Computed values

Cu(110) (clean surface), reaction MoO2Cl2 → MoO2Cl* + Cl* at a full inhibitor layer of aniline (bound by aniline → C6H6N* + ½ H2; 3.7 per nm²), in-plane cell area 1.08 nm²
functional: r2SCAN+rVV10
remark: an inhibitor lifts off the surface, over an unknown barrier; includes a rearrangement of the surface; the inhibitors move aside, over an unknown barrier
Bader partial charge on the reacting Mo atom in the transition-state structure: 2.36 e
Bader partial charge on the reacting Cl atom in the transition-state structure: -0.63 e

Ru(0001) (clean surface), reaction Ru(tmm)(CO)3 → C7H5O3Ru* + H* (by C-H scission; Ru(tmm)(CO)3 = tricarbonyl(trimethylenemethane)ruthenium) at a full inhibitor layer of imidazole (bound by imidazole → C3H3N2* + ½ H2; 4.4 per nm²), in-plane cell area 1.57 nm²
functional: r2SCAN+rVV10
remark: the inhibitors move aside, over an unknown barrier
transition-state C–H distance (reacting atoms): 1.55 Å
transition-state H–Ru distance (reacting atoms): 3.09 Å
transition-state C–Ru distance (reacting atoms): 3.27 Å